Q: What does r²SCAN give for Y2Hf4C3N3 (space group P2/c, no. 13) ((2,2) superlattice)?
A: The mean N–neighbor distance (6 nearest neighbors) is 2.359 Å and the mean C–neighbor distance (6 nearest neighbors) is 2.348 Å.